In(101) on HfO2(110) (polar orthorhombic hafnia type)
functional: r2SCAN+rVV10
spacing: 2.45 Å